DFT results

* Ag2Au5Zn3 (space group #15): DFT (r2SCAN) per-atom electron population of the occupied Ag(4d) states 9.9, occupied Ag 4d band center relative to the Fermi level -4.64 eV, per-atom electron population of the occupied Au(5d) states 9.8, occupied Au 5d band center relative to the Fermi level -4.69 eV, per-atom electron population of the occupied Zn(3d) states 10, occupied Zn 3d band center relative to the Fermi level -7.63 eV
* K2NaLaBr6 (space group #14): r2SCAN+rVV10 avg. Bader vol. (K) 22.2 Å³, avg. Bader vol. (Na) 9.5 Å³, avg. Bader vol. (La) 21.5 Å³, avg. Bader vol. (Br) 43.4 Å³